{"formula": "[Fe(NH2OH)(H2O)5]²⁺ + NH2OH ⇌ [Fe(NH2OH)2(H2O)4]²⁺ + H2O in water", "case": "ligand, in any protonation state: hydroxylamine", "xc": "PBE0-D3(BJ)/SMD//B3LYP-D4 with no outer waters", "remark": "the same calculation in ωB97M-V/SMD missed its lab check; the method's mean absolute error on like measurements is 8.8 log units", "log10 of the binding constant at 25 °C": 1.2}